Simulation summary

a free-standing (101) film of 5 cation layers cut from tetragonal (P42/nmc) HfO2, indexed on a 3.6 × 3.6 × 5.2 Å cell, with 4 HF taken up on each face per 45 Å² cell by LDA on r²SCAN+rVV10 geometries (remark: not checked against measurements; it may have no barrier to the lower form; only metastable) => surface energy (mean of both faces, relative to the crystal and free HF at 0 K) -1.15 J/m^2, relative energy ΔE taking the bulk m-phase (P21/c) and isolated HF at 0 K as zero -206.3 meV per cation, reaction energy per HF taken up by the bare film (negative if exothermic) -1.833 eV
isolated slab with 6 metal-atom layers built from bulk P21/c ZrO2 in the (010) orientation, substitutional NH on O sites, 2 per side per 27 Å² cell by LDA on r²SCAN+rVV10 geometries (remark: not checked against measurements) => surface energy (mean of both faces, relative to the crystal and free NH3 and H2O at 0 K) 2.73 J/m^2, E − E_ref (ref.: bulk monoclinic P21/c with isolated NH3 and H2O at 0 K) 759.7 meV per cation, formation energy per NH replacing one O of the pristine slab, using NH3 and producing H2O (negative if favorable) 0.958 eV